DFT results

crystal; space group; functional; result
1T-HfS₂; P3̄m1; strained cells' levels (r2SCAN, without spin-orbit coupling); electron DP constant 3.5 eV
Sr3Ta4O12; Im-3; r²SCAN; V/N 13 Å3/atom
BaNiF4; Cmc21; r2SCAN+U; net magnetization 0.0 Bohr magnetons per atom
tetragonal TlIn₃Se₄; I422; r2SCAN+rVV10; "mass per unit volume 6.50 g/cm^3; E_compound − E_competing phases 50 meV/atom; cohesive energy per atom 3.25 eV atom⁻¹"